HSE run on tetragonal La2Mg3Ba [P4/mmm], (101) facet, thickness t = 11.4 Å (remark: doubtful: it includes the strain energy of another functional's geometry) finished: surface energy = 0.77 J/m2
r²SCAN run on Sr2InSn [P21/m], (100) surface, 12.5 Å film finished: surface energy = 0.72 J/m2
r²SCAN+SOC run on TaNb2W2Mo [Cmmm], (100) surface, 9.6 Å film (remark: doubtful: it includes the strain energy of another functional's geometry) finished: surface energy = 3.50 J/m2
optB88-vdW run on monoclinic Mo2WNb3 [Cm], (010) facet, thickness t = 8.0 Å (remark: doubtful: it includes the strain energy of another functional's geometry) finished: surface energy = 3.23 J/m2
BLYP run on tetragonal RhIrW2 [I4/mmm], (100) facet, thickness t = 9.7 Å (remark: doubtful: it includes the strain energy of another functional's geometry) finished: surface energy = 2.66 J/m2
GGA-PBEsol run on CaNbO3 [R3c], (11-20) surface, 8.3 Å film finished: surface energy = 1.31 J/m2
DFT-LDA run on CaMgSi2P4 [I-4], (100) surface, 15.8 Å film (remark: doubtful: it includes the strain energy of another functional's geometry) finished: surface energy = 0.94 J/m2
PET-OMat-S (machine-learned potential) run on TaNi5 [C2/m], (100) surface, 7.6 Å film finished: surface energy = 2.37 J/m2
MACE-MPA-0 (machine-learned potential) run on trigonal CuScSe2 [P3m1], (11-20) facet, thickness t = 15.5 Å finished: surface energy = 0.50 J/m2
GGA-PBEsol run on rhombohedral Au2Pd [R-3m], (10-11) facet, thickness t = 8.6 Å finished: surface energy = 1.52 J/m2
r²SCAN run on hexagonal ordered Zr0.5Ti0.5B2 [P6/mmm], (11-20) facet, thickness t = 6.2 Å finished: surface energy = 3.74 J/m2
r²SCAN run on tetragonal MoLu2O6 [I-42m], (101) facet, thickness t = 11.6 Å finished: surface energy = 0.94 J/m2
HSE run on orthorhombic CoIr [Pnma], (001) facet, thickness t = 10.3 Å (remark: doubtful: it includes the strain energy of another functional's geometry) finished: surface energy = 1.74 J/m2
EAM (force field) run on PtPd2Al [I4/mcm], (101) surface, 8.9 Å film (remark: doubtful) finished: surface energy = 1.57 J/m2
GGA-PBEsol run on GaAl3N3As [P3m1], (11-20) surface, 4.9 Å film finished: surface energy = 1.08 J/m2
r²SCAN run on monoclinic AuRbSeS2 [C2/c], (110) facet, thickness t = 10.9 Å finished: surface energy = 0.16 J/m2